Relaxed structures from a DFT study of Rh at the coincidence interface of Cu(111) with bcc Ta(110)

They can include metastable forms and reference structures, such as a clean host or a free molecule. Learned potentials proposed many of the starting structures, and made any amorphous part.

A periodic cell (Cu97RhTa40), relaxed in r2SCAN with the first 24 atoms held:
138
Lattice="7.5846 4.379 0 -2.5282 8.7579 0 0.9129 1.7468 23.9855" pbc="T T T"
Ta 0.338 3.872 20.048
Ta 3.619 4.77 20.002
Ta 6.896 5.652 20.015
Ta 4.634 7.392 20.05
Ta -0.975 8.268 20.037
Ta 0.043 10.903 19.997
Ta 3.338 11.817 20.033
Ta 1.357 6.507 20.109
Ta 2.33 9.189 20.098
Ta 5.619 10.016 20.083
Cu 1.108 2.26 22.237
Cu 2.27 4.449 22.222
Cu 5.094 4.63 22.236
Cu 1.385 11.192 22.22
Cu 3.554 6.615 22.31
Cu 6.22 6.824 22.319
Cu 0.084 9.008 22.298
Cu 5.026 13.202 22.303
Cu 4.904 8.844 22.408
Cu 3.815 10.988 22.425
Cu 6.289 11.154 22.401
Cu 7.389 9.021 22.455
Cu 1.112 6.769 22.619
Cu 2.482 8.844 22.604
Cu 2.805 2.086 0.339
Cu 0.248 2.041 0.413
Cu 4.061 4.245 0.402
Cu 6.585 4.235 0.393
Cu -0.975 8.669 0.377
Cu 2.803 10.811 0.417
Cu 1.52 4.207 0.5
Cu 5.308 6.418 0.506
Cu 1.529 8.647 0.505
Cu 4.073 8.598 0.515
Cu 5.347 10.838 0.456
Cu -1.032 4.24 0.59
Cu 2.802 6.381 0.556
Cu 0.243 6.459 0.599
Cu 1.548 1.339 2.47
Cu 2.811 3.513 2.499
Cu 5.335 3.517 2.484
Cu 6.6 5.697 2.508
Cu 1.529 10.096 2.509
Cu 4.046 10.081 2.526
Cu 5.332 12.284 2.492
Cu 0.263 3.498 2.553
Cu -1.033 5.702 2.599
Cu 1.51 5.686 2.586
Cu 4.059 5.685 2.557
Cu 0.246 7.911 2.569
Cu 2.77 7.881 2.566
Cu 5.295 7.874 2.592
Cu 0.28 0.594 4.558
Cu 1.54 2.784 4.566
Cu 4.066 2.783 4.562
Cu 0.232 4.963 4.626
Cu 2.783 4.967 4.598
Cu 5.33 4.971 4.569
Cu 1.496 7.149 4.637
Cu -1.026 7.157 4.633
Cu 4.023 7.15 4.631
Cu 6.577 7.156 4.598
Cu 2.773 9.334 4.608
Cu 5.28 9.337 4.645
Cu 0.26 9.354 4.599
Cu 4.056 11.532 4.57
Cu 2.793 2.05 6.636
Cu 0.27 2.056 6.609
Cu 1.505 4.248 6.637
Cu 4.055 4.243 6.608
Cu 6.594 4.226 6.604
Cu 5.305 6.436 6.637
Cu 2.784 10.775 6.635
Cu 0.227 6.416 6.711
Cu 2.753 6.422 6.696
Cu -1.013 8.608 6.679
Cu 1.506 8.591 6.701
Cu 4.014 8.593 6.737
Cu 6.55 8.616 6.685
Cu 5.283 10.785 6.712
Cu 2.765 3.555 8.64
Cu 6.591 5.689 8.609
Cu 2.788 12.218 8.606
Cu 1.489 1.334 8.689
Cu 0.254 3.517 8.688
Cu 4.05 5.724 8.671
Cu 1.502 10.036 8.708
Cu -1.02 5.702 8.795
Cu 1.501 5.69 8.791
Cu 0.24 7.873 8.79
Cu 5.322 7.896 8.776
Cu 4.007 10.03 8.835
Cu 5.275 12.24 8.751
Cu 2.769 7.842 8.881
Cu 5.34 4.901 10.553
Cu 1.448 11.583 10.596
Cu 6.679 7.037 10.725
Cu 1.569 2.852 10.765
Cu 2.927 5.066 10.835
Cu 0.083 9.436 10.772
Cu 5.23 13.677 10.811
Cu 0.256 4.859 10.875
Cu -1.074 7.226 10.873
Cu 4.256 7.192 10.939
Cu 5.387 9.41 10.92
Cu 3.904 11.49 10.905
Cu 1.39 7.015 10.978
Rh 2.589 9.255 11.129
Ta 0.957 1.718 13.113
Ta 1.925 4.336 13.121
Ta 5.275 5.257 13.059
Ta 6.272 7.878 13.135
Ta 1.76 11.352 13.108
Ta -0.307 6.104 13.177
Ta 2.963 6.949 13.193
Ta 0.761 8.708 13.158
Ta 4.005 9.593 13.189
Ta 5.032 12.243 13.161
Ta 0.326 3.908 15.434
Ta 3.618 4.771 15.385
Ta 6.903 5.666 15.399
Ta -0.923 8.285 15.435
Ta 0.077 10.907 15.399
Ta 3.366 11.796 15.432
Ta 1.34 6.521 15.477
Ta 4.626 7.4 15.452
Ta 2.356 9.158 15.48
Ta 5.631 10.037 15.471
Ta 0.962 1.713 17.717
Ta 1.969 4.343 17.73
Ta 5.248 5.217 17.717
Ta 1.707 11.346 17.724
Ta 5.003 12.226 17.749
Ta -0.306 6.079 17.797
Ta 2.975 6.973 17.782
Ta 6.261 7.835 17.755
Ta 0.704 8.711 17.775
Ta 3.987 9.601 17.792

A periodic cell (Cu97RhTa40), relaxed in r2SCAN with the first 24 atoms held:
138
Lattice="7.5846 4.379 0 -2.5282 8.7579 0 0.9129 1.7468 23.9855" pbc="T T T"
Ta 0.338 3.872 20.048
Ta 3.619 4.77 20.002
Ta 6.896 5.652 20.015
Ta 4.634 7.392 20.05
Ta -0.975 8.268 20.037
Ta 0.043 10.903 19.997
Ta 3.338 11.817 20.033
Ta 1.357 6.507 20.109
Ta 2.33 9.189 20.098
Ta 5.619 10.016 20.083
Cu 1.108 2.26 22.237
Cu 2.27 4.449 22.222
Cu 5.094 4.63 22.236
Cu 1.385 11.192 22.22
Cu 3.554 6.615 22.31
Cu 6.22 6.824 22.319
Cu 0.084 9.008 22.298
Cu 5.026 13.202 22.303
Cu 4.904 8.844 22.408
Cu 3.815 10.988 22.425
Cu 6.289 11.154 22.401
Cu 7.389 9.021 22.455
Cu 1.112 6.769 22.619
Cu 2.482 8.844 22.604
Cu 2.826 2.098 0.335
Cu 0.267 2.053 0.413
Cu 6.606 4.247 0.393
Cu 4.081 4.256 0.403
Cu -0.953 8.68 0.373
Cu 2.824 10.822 0.416
Cu 1.539 4.219 0.502
Cu 5.328 6.428 0.508
Cu 4.093 8.61 0.514
Cu 1.551 8.658 0.505
Cu 5.37 10.849 0.452
Cu -1.013 4.249 0.595
Cu 2.822 6.392 0.555
Cu 0.264 6.469 0.602
Cu 1.588 1.361 2.463
Cu 2.849 3.533 2.498
Cu 5.375 3.538 2.483
Cu 6.638 5.718 2.509
Cu 1.568 10.118 2.507
Cu 4.087 10.102 2.524
Cu 5.373 12.305 2.487
Cu 0.299 3.518 2.557
Cu -0.995 5.721 2.603
Cu 1.548 5.704 2.588
Cu 4.096 5.705 2.559
Cu 0.286 7.931 2.568
Cu 2.809 7.9 2.568
Cu 5.33 7.893 2.597
Cu 0.339 0.626 4.55
Cu 1.596 2.814 4.564
Cu 4.123 2.815 4.562
Cu 0.288 4.99 4.632
Cu 2.837 4.995 4.601
Cu 5.386 5.002 4.571
Cu -0.968 7.186 4.632
Cu 1.552 7.175 4.637
Cu 4.078 7.177 4.64
Cu 6.627 7.184 4.604
Cu 0.316 9.384 4.591
Cu 2.831 9.364 4.603
Cu 5.336 9.365 4.65
Cu 4.115 11.564 4.567
Cu 0.341 2.095 6.606
Cu 2.863 2.089 6.627
Cu 1.579 4.285 6.641
Cu 4.126 4.286 6.615
Cu 6.67 4.272 6.598
Cu 2.862 10.816 6.628
Cu 0.3 6.452 6.716
Cu 2.826 6.455 6.706
Cu 5.373 6.471 6.654
Cu -0.941 8.646 6.672
Cu 1.579 8.63 6.684
Cu 4.088 8.63 6.738
Cu 6.621 8.65 6.695
Cu 5.359 10.822 6.712
Cu 2.85 3.593 8.64
Cu 6.683 5.743 8.617
Cu 2.885 12.278 8.595
Cu 1.577 1.377 8.682
Cu 0.35 3.563 8.693
Cu 4.129 5.772 8.716
Cu 1.591 10.088 8.68
Cu 5.362 12.276 8.745
Cu -0.93 5.744 8.807
Cu 1.594 5.734 8.796
Cu 0.324 7.925 8.774
Cu 5.414 7.939 8.794
Cu 4.102 10.064 8.83
Cu 2.85 7.897 8.859
Cu 5.467 4.952 10.574
Cu 1.576 11.635 10.567
Cu 6.82 7.089 10.741
Cu 1.685 2.88 10.786
Cu 0.229 9.498 10.754
Cu 5.35 13.706 10.785
Cu 0.373 4.917 10.87
Cu 3.001 5.063 10.872
Cu 1.499 7.117 10.94
Cu -0.951 7.297 10.884
Cu 3.975 11.499 10.88
Cu 2.643 9.351 10.951
Cu 5.495 9.529 10.966
Rh 4.303 7.294 11.111
Ta 0.942 1.706 13.112
Ta 1.925 4.308 13.145
Ta 5.231 5.21 13.092
Ta 6.208 7.854 13.141
Ta 1.715 11.302 13.07
Ta 5.038 12.215 13.141
Ta -0.312 6.08 13.178
Ta 2.95 6.944 13.19
Ta 0.701 8.685 13.151
Ta 3.989 9.587 13.191
Ta 0.301 3.89 15.428
Ta 3.604 4.753 15.413
Ta 6.886 5.646 15.402
Ta -0.948 8.267 15.441
Ta 0.061 10.888 15.394
Ta 3.349 11.779 15.404
Ta 1.331 6.514 15.476
Ta 4.611 7.392 15.466
Ta 2.339 9.15 15.466
Ta 5.62 10.029 15.474
Ta 0.949 1.704 17.716
Ta 1.963 4.335 17.732
Ta 5.243 5.208 17.719
Ta 1.699 11.339 17.721
Ta 4.996 12.216 17.746
Ta -0.312 6.077 17.797
Ta 2.965 6.968 17.782
Ta 6.256 7.832 17.76
Ta 0.697 8.71 17.768
Ta 3.977 9.597 17.793

A periodic cell (Cu97RhTa40), relaxed in r2SCAN with the first 24 atoms held:
138
Lattice="7.5846 4.379 0 -2.5282 8.7579 0 0.9129 1.7468 23.9855" pbc="T T T"
Ta 0.338 3.872 20.048
Ta 3.619 4.77 20.002
Ta 6.896 5.652 20.015
Ta 4.634 7.392 20.05
Ta -0.975 8.268 20.037
Ta 0.043 10.903 19.997
Ta 3.338 11.817 20.033
Ta 1.357 6.507 20.109
Ta 2.33 9.189 20.098
Ta 5.619 10.016 20.083
Cu 1.108 2.26 22.237
Cu 2.27 4.449 22.222
Cu 5.094 4.63 22.236
Cu 1.385 11.192 22.22
Cu 3.554 6.615 22.31
Cu 6.22 6.824 22.319
Cu 0.084 9.008 22.298
Cu 5.026 13.202 22.303
Cu 4.904 8.844 22.408
Cu 3.815 10.988 22.425
Cu 6.289 11.154 22.401
Cu 7.389 9.021 22.455
Cu 1.112 6.769 22.619
Cu 2.482 8.844 22.604
Cu 2.818 2.108 0.335
Cu 0.26 2.063 0.414
Cu 4.073 4.267 0.401
Cu 6.598 4.256 0.394
Cu -0.961 8.69 0.373
Cu 2.816 10.833 0.416
Cu 1.532 4.23 0.502
Cu 5.32 6.439 0.507
Cu 4.086 8.621 0.514
Cu 1.542 8.668 0.503
Cu 5.361 10.86 0.453
Cu -1.02 4.26 0.594
Cu 2.815 6.404 0.558
Cu 0.255 6.479 0.599
Cu 1.573 1.379 2.466
Cu 2.835 3.553 2.496
Cu 5.36 3.556 2.485
Cu 6.623 5.738 2.509
Cu 1.552 10.136 2.506
Cu 4.071 10.121 2.525
Cu 5.356 12.325 2.49
Cu 0.286 3.538 2.556
Cu -1.011 5.742 2.601
Cu 1.533 5.725 2.586
Cu 4.083 5.725 2.558
Cu 0.269 7.95 2.566
Cu 2.794 7.922 2.566
Cu 5.317 7.914 2.594
Cu 0.315 0.653 4.556
Cu 1.576 2.841 4.564
Cu 4.099 2.84 4.562
Cu 0.266 5.019 4.629
Cu 2.817 5.024 4.596
Cu 5.365 5.028 4.571
Cu -0.993 7.214 4.634
Cu 1.528 7.206 4.633
Cu 4.058 7.208 4.629
Cu 6.609 7.215 4.6
Cu 0.293 9.41 4.594
Cu 2.807 9.393 4.606
Cu 5.315 9.395 4.649
Cu 4.093 11.589 4.57
Cu 0.317 2.133 6.606
Cu 2.835 2.119 6.636
Cu 1.551 4.321 6.634
Cu 4.097 4.317 6.61
Cu 6.641 4.3 6.604
Cu 5.347 6.511 6.639
Cu 2.831 10.853 6.635
Cu 0.27 6.491 6.713
Cu 2.797 6.498 6.684
Cu -0.972 8.681 6.68
Cu 1.548 8.669 6.692
Cu 4.059 8.67 6.734
Cu 6.593 8.689 6.694
Cu 5.33 10.858 6.72
Cu 2.811 3.632 8.64
Cu 5.369 3.56 8.605
Cu 6.652 5.782 8.598
Cu 1.542 1.412 8.696
Cu 0.312 3.608 8.688
Cu 4.088 5.815 8.672
Cu 1.561 10.139 8.704
Cu -0.956 5.79 8.816
Cu 1.566 5.785 8.77
Cu 2.818 7.946 8.849
Cu 0.293 7.975 8.783
Cu 5.366 7.989 8.792
Cu 4.069 10.121 8.838
Cu 5.329 12.313 8.766
Cu 5.401 5.035 10.536
Cu 4.032 2.95 10.603
Cu 6.733 7.147 10.711
Cu 1.616 2.908 10.774
Cu 0.403 4.966 10.849
Cu 0.217 9.556 10.786
Cu 5.284 13.762 10.795
Cu 2.964 5.146 10.858
Cu 1.5 7.168 10.931
Cu 4.247 7.27 10.935
Cu -0.954 7.389 10.904
Cu 3.885 11.586 10.911
Cu 2.651 9.361 10.954
Rh 5.454 9.543 11.126
Ta 0.978 1.677 13.1
Ta 1.951 4.301 13.141
Ta 5.249 5.174 13.052
Ta 6.24 7.821 13.145
Ta 1.711 11.282 13.1
Ta -0.319 6.048 13.175
Ta 2.96 6.911 13.181
Ta 0.721 8.651 13.158
Ta 3.99 9.556 13.204
Ta 5.042 12.181 13.159
Ta 0.325 3.874 15.438
Ta 3.614 4.739 15.4
Ta 6.889 5.638 15.378
Ta -0.942 8.256 15.445
Ta 0.072 10.871 15.402
Ta 3.357 11.764 15.422
Ta 1.331 6.495 15.467
Ta 4.611 7.367 15.462
Ta 2.351 9.127 15.473
Ta 5.633 10.004 15.484
Ta 0.955 1.697 17.715
Ta 1.964 4.328 17.732
Ta 5.245 5.203 17.714
Ta 1.704 11.333 17.722
Ta -0.307 6.069 17.798
Ta 2.971 6.96 17.778
Ta 6.258 7.824 17.759
Ta 0.7 8.7 17.773
Ta 3.981 9.59 17.794
Ta 4.999 12.211 17.751

A periodic cell (Cu97RhTa40), relaxed in r2SCAN with the first 24 atoms held:
138
Lattice="7.5846 4.379 0 -2.5282 8.7579 0 0.9129 1.7468 23.9855" pbc="T T T"
Ta 0.338 3.872 20.048
Ta 3.619 4.77 20.002
Ta 6.896 5.652 20.015
Ta 4.634 7.392 20.05
Ta -0.975 8.268 20.037
Ta 0.043 10.903 19.997
Ta 3.338 11.817 20.033
Ta 1.357 6.507 20.109
Ta 2.33 9.189 20.098
Ta 5.619 10.016 20.083
Cu 1.108 2.26 22.237
Cu 2.27 4.449 22.222
Cu 5.094 4.63 22.236
Cu 1.385 11.192 22.22
Cu 3.554 6.615 22.31
Cu 6.22 6.824 22.319
Cu 0.084 9.008 22.298
Cu 5.026 13.202 22.303
Cu 4.904 8.844 22.408
Cu 3.815 10.988 22.425
Cu 6.289 11.154 22.401
Cu 7.389 9.021 22.455
Cu 1.112 6.769 22.619
Cu 2.482 8.844 22.604
Cu 2.796 2.103 0.338
Cu 0.239 2.058 0.415
Cu 4.052 4.263 0.404
Cu 6.576 4.252 0.395
Cu -0.985 8.685 0.376
Cu 2.793 10.828 0.416
Cu 1.513 4.226 0.503
Cu 5.3 6.436 0.504
Cu 4.064 8.618 0.516
Cu 1.519 8.665 0.502
Cu 5.337 10.855 0.456
Cu -1.041 4.258 0.589
Cu 2.795 6.401 0.558
Cu 0.233 6.478 0.595
Cu 1.53 1.37 2.472
Cu 2.796 3.543 2.503
Cu 5.318 3.546 2.488
Cu 6.583 5.729 2.51
Cu 1.509 10.128 2.511
Cu 4.028 10.114 2.528
Cu 5.312 12.316 2.495
Cu 0.249 3.53 2.553
Cu -1.049 5.736 2.595
Cu 1.496 5.72 2.581
Cu 4.045 5.718 2.556
Cu 0.225 7.944 2.564
Cu 2.753 7.918 2.566
Cu 5.28 7.909 2.588
Cu 0.251 0.638 4.563
Cu 1.517 2.827 4.571
Cu 4.04 2.827 4.575
Cu 0.212 5.012 4.618
Cu 2.762 5.014 4.592
Cu 5.306 5.013 4.571
Cu -1.056 7.204 4.631
Cu 1.467 7.202 4.626
Cu 4.001 7.201 4.621
Cu 6.554 7.205 4.593
Cu 0.23 9.399 4.602
Cu 2.745 9.386 4.615
Cu 5.256 9.388 4.638
Cu 4.028 11.576 4.581
Cu 0.238 2.112 6.609
Cu 1.479 4.309 6.627
Cu 4.022 4.302 6.618
Cu 6.554 4.279 6.616
Cu 5.276 6.495 6.622
Cu 2.758 2.105 6.652
Cu 0.19 6.484 6.702
Cu 2.716 6.492 6.665
Cu -1.056 8.665 6.687
Cu 1.467 8.662 6.704
Cu 3.981 8.662 6.727
Cu 6.52 8.682 6.67
Cu 2.75 10.838 6.665
Cu 5.249 10.845 6.722
Cu 5.264 3.535 8.647
Cu 2.714 3.623 8.648
Cu 6.551 5.749 8.602
Cu 3.987 5.818 8.642
Cu 1.448 1.393 8.706
Cu 0.215 3.59 8.66
Cu 5.281 7.967 8.738
Cu 1.466 10.126 8.75
Cu -1.052 5.778 8.796
Cu 1.459 5.778 8.751
Cu 2.719 7.939 8.846
Cu 0.194 7.963 8.79
Cu 5.226 12.3 8.781
Cu 3.983 10.101 8.872
Cu 5.239 5.058 10.533
Cu 3.853 2.952 10.661
Cu 6.605 7.136 10.671
Cu 1.464 2.891 10.762
Cu 0.269 4.95 10.829
Cu 7.7 5.008 10.826
Cu 2.833 5.182 10.802
Cu 0.089 9.523 10.812
Cu 1.383 7.156 10.941
Cu -1.069 7.312 10.89
Cu 4.172 7.326 10.914
Cu 5.409 9.461 10.928
Cu 2.543 9.305 11.002
Rh 3.798 11.548 11.107
Ta 0.985 1.693 13.118
Ta 1.982 4.289 13.118
Ta 5.3 5.194 13.064
Ta 6.285 7.84 13.111
Ta 1.818 11.271 13.122
Ta -0.272 6.057 13.162
Ta 2.957 6.904 13.163
Ta 0.734 8.658 13.178
Ta 4.027 9.524 13.201
Ta 5.059 12.183 13.177
Ta 0.347 3.878 15.423
Ta 3.638 4.742 15.392
Ta 6.909 5.637 15.4
Ta 4.635 7.37 15.432
Ta 0.102 10.875 15.397
Ta 3.381 11.753 15.446
Ta 1.356 6.492 15.469
Ta -0.919 8.253 15.458
Ta 2.368 9.116 15.482
Ta 5.656 9.998 15.471
Ta 0.963 1.7 17.719
Ta 1.979 4.33 17.726
Ta 5.253 5.205 17.714
Ta 1.711 11.33 17.728
Ta -0.298 6.062 17.792
Ta 2.98 6.96 17.774
Ta 6.269 7.823 17.753
Ta 0.71 8.696 17.779
Ta 3.995 9.586 17.797
Ta 5.012 12.21 17.753

A periodic cell (Cu97RhTa40), relaxed in r2SCAN with the first 24 atoms held:
138
Lattice="7.5846 4.379 0 -2.5282 8.7579 0 0.9129 1.7468 23.9855" pbc="T T T"
Ta 0.338 3.872 20.048
Ta 3.619 4.77 20.002
Ta 6.896 5.652 20.015
Ta 4.634 7.392 20.05
Ta -0.975 8.268 20.037
Ta 0.043 10.903 19.997
Ta 3.338 11.817 20.033
Ta 1.357 6.507 20.109
Ta 2.33 9.189 20.098
Ta 5.619 10.016 20.083
Cu 1.108 2.26 22.237
Cu 2.27 4.449 22.222
Cu 5.094 4.63 22.236
Cu 1.385 11.192 22.22
Cu 3.554 6.615 22.31
Cu 6.22 6.824 22.319
Cu 0.084 9.008 22.298
Cu 5.026 13.202 22.303
Cu 4.904 8.844 22.408
Cu 3.815 10.988 22.425
Cu 6.289 11.154 22.401
Cu 7.389 9.021 22.455
Cu 1.112 6.769 22.619
Cu 2.482 8.844 22.604
Cu 2.817 2.08 0.337
Cu 0.259 2.033 0.411
Cu 4.072 4.238 0.403
Cu 6.598 4.228 0.392
Cu -0.962 8.661 0.376
Cu 2.815 10.804 0.415
Cu 1.53 4.199 0.5
Cu 5.32 6.41 0.506
Cu 1.543 8.639 0.506
Cu 4.085 8.59 0.513
Cu 5.361 10.83 0.454
Cu -1.02 4.23 0.593
Cu 2.813 6.371 0.553
Cu 0.256 6.451 0.601
Cu 1.572 1.327 2.465
Cu 2.832 3.499 2.497
Cu 5.359 3.503 2.481
Cu 6.622 5.683 2.505
Cu 1.553 10.084 2.505
Cu 4.071 10.066 2.522
Cu 5.357 12.271 2.489
Cu 0.282 3.483 2.556
Cu -1.009 5.687 2.603
Cu 1.532 5.669 2.587
Cu 4.079 5.67 2.559
Cu 0.271 7.896 2.568
Cu 2.794 7.864 2.565
Cu 5.314 7.858 2.595
Cu 0.315 0.577 4.55
Cu 1.571 2.765 4.566
Cu 4.099 2.766 4.557
Cu 0.265 4.939 4.635
Cu 2.811 4.945 4.604
Cu 5.363 4.95 4.568
Cu -0.988 7.136 4.632
Cu 1.531 7.122 4.638
Cu 4.053 7.125 4.641
Cu 6.603 7.133 4.6
Cu 0.295 9.334 4.588
Cu 2.807 9.313 4.597
Cu 5.313 9.314 4.646
Cu 4.094 11.513 4.562
Cu 0.308 2.032 6.609
Cu 2.835 2.024 6.62
Cu 4.096 4.222 6.61
Cu 6.641 4.205 6.593
Cu 2.833 10.751 6.616
Cu 1.545 4.217 6.653
Cu 0.275 6.381 6.723
Cu 2.794 6.386 6.72
Cu 5.343 6.404 6.651
Cu -0.966 8.584 6.668
Cu 1.549 8.558 6.678
Cu 4.054 8.563 6.733
Cu 6.59 8.581 6.692
Cu 5.333 10.758 6.704
Cu 2.823 3.513 8.635
Cu 6.645 5.659 8.618
Cu 2.848 12.198 8.583
Cu 0.3 3.475 8.712
Cu 4.104 5.687 8.716
Cu 1.56 9.993 8.66
Cu -0.979 10.065 8.675
Cu 5.328 12.211 8.73
Cu 1.561 5.636 8.839
Cu -0.968 5.655 8.798
Cu 0.286 7.83 8.775
Cu 5.366 7.857 8.783
Cu 4.063 9.999 8.808
Cu 2.803 7.811 8.871
Cu 1.551 11.507 10.54
Cu 5.446 4.835 10.585
Cu 0.207 9.39 10.727
Cu 1.664 2.808 10.775
Cu 6.714 6.983 10.764
Cu -1.079 7.182 10.85
Cu 5.339 13.655 10.782
Cu 0.27 4.772 10.904
Cu 3.047 4.973 10.896
Cu 4.265 7.178 10.94
Cu 5.397 9.365 10.918
Cu 3.965 11.417 10.889
Cu 2.673 9.275 10.951
Rh 1.445 7 11.141
Ta 0.925 1.753 13.095
Ta 5.261 5.276 13.087
Ta 6.241 7.912 13.144
Ta 1.725 11.386 13.058
Ta 1.911 4.377 13.153
Ta -0.306 6.143 13.177
Ta 2.965 6.992 13.199
Ta 0.731 8.747 13.16
Ta 3.994 9.643 13.188
Ta 5.006 12.264 13.151
Ta 0.315 3.922 15.439
Ta 3.606 4.789 15.408
Ta 6.888 5.687 15.403
Ta -0.95 8.305 15.444
Ta 0.07 10.919 15.373
Ta 3.349 11.816 15.414
Ta 1.328 6.551 15.487
Ta 4.61 7.428 15.459
Ta 2.352 9.187 15.476
Ta 5.629 10.062 15.464
Ta 0.955 1.719 17.714
Ta 1.964 4.351 17.735
Ta 5.242 5.222 17.718
Ta 1.702 11.353 17.718
Ta 4.999 12.235 17.748
Ta -0.312 6.09 17.799
Ta 2.97 6.982 17.784
Ta 6.257 7.845 17.758
Ta 0.701 8.722 17.772
Ta 3.979 9.614 17.789

A periodic cell (Cu97RhTa40), relaxed in r2SCAN with the first 24 atoms held:
138
Lattice="7.5846 4.379 0 -2.5282 8.7579 0 0.9129 1.7468 23.9855" pbc="T T T"
Ta 0.338 3.872 20.048
Ta 3.619 4.77 20.002
Ta 6.896 5.652 20.015
Ta 4.634 7.392 20.05
Ta -0.975 8.268 20.037
Ta 0.043 10.903 19.997
Ta 3.338 11.817 20.033
Ta 1.357 6.507 20.109
Ta 2.33 9.189 20.098
Ta 5.619 10.016 20.083
Cu 1.108 2.26 22.237
Cu 2.27 4.449 22.222
Cu 5.094 4.63 22.236
Cu 1.385 11.192 22.22
Cu 3.554 6.615 22.31
Cu 6.22 6.824 22.319
Cu 0.084 9.008 22.298
Cu 5.026 13.202 22.303
Cu 4.904 8.844 22.408
Cu 3.815 10.988 22.425
Cu 6.289 11.154 22.401
Cu 7.389 9.021 22.455
Cu 1.112 6.769 22.619
Cu 2.482 8.844 22.604
Cu 2.836 2.08 0.336
Cu 0.277 2.032 0.413
Cu 4.091 4.237 0.403
Cu 6.617 4.227 0.392
Cu -0.941 8.661 0.373
Cu 2.835 10.804 0.416
Cu 1.548 4.198 0.498
Cu 5.338 6.408 0.508
Cu 1.563 8.639 0.508
Cu 4.105 8.589 0.511
Cu 5.382 10.829 0.452
Cu -1.001 4.229 0.597
Cu 0.276 6.448 0.605
Cu 2.831 6.37 0.553
Cu 1.609 1.325 2.463
Cu 2.866 3.498 2.497
Cu 5.395 3.503 2.481
Cu 6.655 5.682 2.507
Cu 1.59 10.084 2.505
Cu 4.109 10.065 2.52
Cu 5.395 12.271 2.483
Cu 0.317 3.48 2.558
Cu -0.973 5.684 2.606
Cu 1.567 5.664 2.589
Cu 4.111 5.668 2.561
Cu 0.309 7.895 2.569
Cu 2.83 7.862 2.566
Cu 5.349 7.855 2.599
Cu 0.368 0.578 4.545
Cu 1.621 2.763 4.566
Cu 4.152 2.768 4.556
Cu 0.316 4.933 4.641
Cu 2.861 4.941 4.612
Cu 5.41 4.949 4.571
Cu -0.936 7.135 4.629
Cu 1.585 7.117 4.636
Cu 4.104 7.121 4.647
Cu 6.652 7.131 4.607
Cu 0.349 9.334 4.585
Cu 2.862 9.313 4.594
Cu 4.149 11.514 4.556
Cu 5.367 9.312 4.65
Cu 0.374 2.033 6.61
Cu 2.904 2.028 6.619
Cu 4.16 4.22 6.622
Cu 6.709 4.21 6.587
Cu 2.903 10.756 6.608
Cu 1.613 4.211 6.667
Cu 0.342 6.376 6.715
Cu 2.865 6.378 6.73
Cu 5.407 6.4 6.663
Cu -0.899 8.585 6.658
Cu 1.622 8.553 6.665
Cu 4.125 8.56 6.732
Cu 6.657 8.578 6.706
Cu 5.4 10.757 6.702
Cu 6.732 5.666 8.628
Cu 1.651 9.989 8.637
Cu 2.938 12.208 8.582
Cu 0.387 3.477 8.731
Cu 2.905 3.512 8.667
Cu 4.198 5.676 8.748
Cu 0.365 7.832 8.746
Cu -0.895 10.069 8.662
Cu 5.408 12.211 8.722
Cu 1.643 5.64 8.84
Cu -0.89 5.657 8.799
Cu 5.448 7.85 8.803
Cu 4.141 9.985 8.795
Cu 2.895 7.796 8.863
Cu 1.687 11.474 10.53
Cu 5.598 4.82 10.624
Cu 0.316 9.391 10.689
Cu 1.752 2.782 10.803
Cu 6.816 6.997 10.787
Cu -0.959 7.198 10.844
Cu 4.08 11.38 10.845
Cu 5.468 13.664 10.765
Cu 0.373 4.825 10.901
Cu 1.482 7.065 10.945
Cu 2.735 9.219 10.944
Cu 5.503 9.375 10.933
Cu 4.356 7.232 10.986
Rh 3.11 4.997 11.084
Ta 0.915 1.727 13.111
Ta 5.159 5.283 13.102
Ta 0.694 8.724 13.126
Ta 1.689 11.365 13.064
Ta 4.979 12.267 13.133
Ta 1.9 4.362 13.171
Ta -0.343 6.129 13.168
Ta 2.927 7.01 13.195
Ta 6.234 7.901 13.164
Ta 4.003 9.638 13.172
Ta 3.588 4.796 15.431
Ta 6.861 5.678 15.397
Ta -0.968 8.298 15.428
Ta 2.33 9.18 15.449
Ta 0.056 10.915 15.394
Ta 3.328 11.808 15.406
Ta 0.296 3.921 15.452
Ta 1.309 6.552 15.477
Ta 4.594 7.432 15.467
Ta 5.606 10.059 15.467
Ta 0.948 1.715 17.717
Ta 1.954 4.349 17.737
Ta 5.238 5.223 17.722
Ta 1.697 11.349 17.718
Ta 4.986 12.231 17.742
Ta -0.321 6.094 17.793
Ta 2.957 6.984 17.787
Ta 6.249 7.846 17.765
Ta 0.689 8.723 17.767
Ta 3.971 9.611 17.785
